| Compound | Space group | Theory | Remark | Highest zone-center phonon frequency [cm⁻¹] |
|---|---|---|---|---|
| Mg₃Y₄Al | P4/mmm, No. 123 | PBEsol | without LO-TO splitting | 234 |